Computed values

Co/Si-terminated CoSi2(110) with adsorbed C2H2 | detailed balance with unit sticking on optB88-vdW//rev-vdW-DF2 (remark: the same calculation in rev-vdW-DF2 missed its lab check on binding energies) | log10 of the desorption rate constant in s⁻¹ (200 °C): -9.1 | log10 of the desorption rate constant in s⁻¹ (300 °C): -4.5 | log10 of the desorption rate constant in s⁻¹ (400 °C): -1.3
Al(C2H5)2(EtCp) adsorbed on Al-terminated NiAl(100) | detailed balance with unit sticking on r2SCAN+rVV10//rev-vdW-DF2 (remark: the same calculation in rev-vdW-DF2 missed its lab check on binding energies; an adsorbate's ring lies on the surface, and has nearly left its metal; some starts fell apart, so it may be short-lived) | log10 of the desorption rate constant in s⁻¹ (200 °C): -12.1 | log10 of the desorption rate constant in s⁻¹ (300 °C): -6.4 | log10 of the desorption rate constant in s⁻¹ (400 °C): -2.4